DFT results

PBEsol predicts that the C-decorated Σ5 (210)[001] symmetric tilt grain boundary in bcc W (1.11 solute atoms per nm²) (remark: the same calculation in r2SCAN missed its lab check) has a segregation energy from its most stable site in bulk W (negative if bound) (most stable site) of -2.76 eV.